[LDA] Li2Co3NbO8 (R-3m): electron band mass = 1.22 m_0
[PBE] indium tantalate (P-4m2, No. 115), at p = 2 GPa: electron band mass = 0.78 m_0
[RPBE] indium oxide (P3_121, No. 152), ε_biax = -1% in the (11-20) plane: electron band mass = 0.13 m_0 [expt.: unstrained In2O3 (Ia-3): electron mass = 0.3 m_e (density-of-states)]
[PBE] Pb2CdF6 (I4/mmm, No. 139): electron band mass = 0.45 m_0
[r2SCAN] ordered SnS0.5Se1.5, sheet (remark: doubtful): electron band mass = 0.34 m_0
[PBEsol] MgCdZn3Se5 (R3m, No. 160), at the lattice parameters of MgCdZn3S5: electron band mass = 0.12 m_0
[LDA] Cd2ZnF6 (Immm, No. 71), at p = 6 GPa: electron band mass = 0.37 m_0
[PBEsol] ordered Ge0.4Si0.6 (Imm2, No. 44), [001] axis strained uniaxially by -0.5% (remark: doubtful: the gap is so narrow that the bands may be inverted): electron band mass = 0.26 m_0
[revPBE] hexagonal yttrium oxide (P-3m1, No. 164), ε_biax = +1% in the (0001) plane: electron band mass = 0.81 m_0
[PBE+D3(BJ)] In2Ga2SSe3 (P3m1, No. 156), ε_biax = +1% in the (0001) plane: electron band mass = 0.10 m_0
[r2SCAN+D3(BJ)] tin(IV) bromide (P2_1/c, No. 14): electron band mass = 0.73 m_0
[SCAN] AgAlSSe (Cc), +1.5% biaxial strain in the (010) plane: electron band mass = 0.19 m_0
[PBEsol] HfZr3O8 (Amm2), +1% biaxial strain in the (010) plane: electron band mass = 0.82 m_0
[PBE+D3(BJ)] Se5Te (C2), -1.5% biaxial strain in the (010) plane (remark: doubtful): electron band mass = 0.28 m_0
[LDA] 8H-SiC (P63mc), -1.5% uniaxial strain along [0001]: electron band mass = 0.38 m_0 [expt.: unstrained SiC (α, P63mc): electron mass = 0.6 m_e (averaged effective mass)]
[LDA] ordered GeS0.25Se0.75 (Pm, No. 6) (remark: doubtful: the k-points may have missed a band edge, or a crossing of bands): electron band mass = 0.23 m_0
[r2SCAN] Zn2CdSe3 (Cmc2_1, No. 36), at the lattice parameters of Zn2CdS3: electron band mass = 0.14 m_0
[PBEsol] Pb4SnTe5 (C2/m, No. 12) (remark: doubtful): electron band mass = 0.12 m_0
[optB88-vdW] scandium aluminate (R32, No. 155), [0001] axis strained uniaxially by -1.2% (remark: doubtful): electron band mass = 1.90 m_0
[PBE] ordered Ge0.5Si0.5O2 (C2, No. 5), at the lattice parameters of SnSiO4: electron band mass = 0.60 m_0
[PBEsol] RbSr2AsI2 (P-6m2, No. 187): electron band mass = 0.22 m_0
[PBE] Li2SbNbO6 (R-3, No. 148), [11-20] axis strained uniaxially by +1% (remark: doubtful): electron band mass = 0.69 m_0
[revPBE+D3(BJ)] Cu2PbO2 (C2/c, No. 15), ε_biax = -0.75% in the (001) plane: electron band mass = 0.42 m_0
[PBE+D3] Mg2SnSiN4 (I-4), +2% biaxial strain in the (001) plane, other dimensions held: electron band mass = 0.25 m_0
[r2SCAN] ordered RuGe0.25Si0.75 (R3, No. 146) (remark: doubtful: the gap is so narrow that the bands may be inverted): electron band mass = 1.18 m_0
[PBEsol] barium orthoplumbate (Pbam, No. 55), at the lattice parameters of Sr2PbO4: electron band mass = 0.45 m_0
[LDA] ordered Sn0.5Ge0.5S (Pmc2_1, No. 26): electron band mass = 0.32 m_0
[TPSS] HfSiC2 (R3m, No. 160) (remark: doubtful): electron band mass = 0.46 m_0
[r2SCAN] TiSi2O6 (C2, No. 5), under biaxial strain of +1% in the (100) plane, other dimensions fixed (remark: doubtful): electron band mass = 5.54 m_0
[PBE+D3(BJ)] Janus SnSSe (P3m1): electron band mass = 0.31 m_0
[TASK] In2BN3 (P6_3mc, No. 186): electron band mass = 0.14 m_0
[r2SCAN] M'-lutetium tantalate (P2/c, No. 13): electron band mass = 1.98 m_0